First-principles data

LaSc2N3 [P63/mmc] | r2SCAN meta-GGA | net magnetic moment 0.00 μB/atom
Fe3CoAl4 [No. 123] | r2SCAN meta-GGA | net magnetic moment 0.12 μB/atom
C21N [P-1] | r2SCAN meta-GGA | net magnetic moment 0.00 μB/atom
Ti2Se5 [No. 11] | r²SCAN+rVV10 | net magnetic moment 0.00 μB/atom
Ti3Cu3Sb4 [No. 194] | r²SCAN+rVV10 | net magnetic moment 0.00 μB/atom
Ag3ZnFe3F14 [No. 166] | r2SCAN meta-GGA (remark: the magnetic order is undecided) | net magnetic moment 0.24 μB/atom
Nb2SeS2 [No. 11] | r²SCAN+rVV10 (remark: the magnetic order is undecided) | net magnetic moment 0.03 μB/atom
Zn2S3 [No. 31] | r²SCAN+rVV10 | net magnetic moment 0.00 μB/atom
Mn5AgAs2 [No. 129] | r²SCAN+rVV10 | net magnetic moment 0.41 μB/atom
gallium sesquioxide (Ga2O3) [No. 15] | r²SCAN+U | net magnetic moment 0.00 μB/atom
Fe8Ge [No. 148] | r²SCAN+rVV10 | net magnetic moment 2.28 μB/atom
Be2B2O5 [C2] | r2SCAN meta-GGA | net magnetic moment 0.00 μB/atom